Simulation summary

r2SCAN+rVV10 gives the reaction Ru(EtCp)2 → C14H17Ru* + H* (by C-H scission; Ru(EtCp)2 = bis(ethylcyclopentadienyl)ruthenium) at a full inhibitor layer of HCOOH (bound by HCOOH → CHO2* + ½ H2; 7.6 per nm²), less one molecule per cell, on clean ruthenium (0001) surface (1.57 nm² supercell) (remark: an unconfirmed saddle) a QTAIM charge of the reacting Ru atom at the transition state of 0.15 e, a QTAIM charge of the reacting C atom at the transition state of -0.16 e and a QTAIM charge of the reacting H atom at the transition state of -0.05 e.